| compound | symmetry | theory | E_f [eV/atom] |
|---|---|---|---|
| SiGa | Fm-3m | PET-OMAD-S (machine-learned potential) | 0.24 |